CaRuGa₂(010) surface (Pnma), 10.2 Å film by HSE06 hybrid DFT -> work function 3.89 eV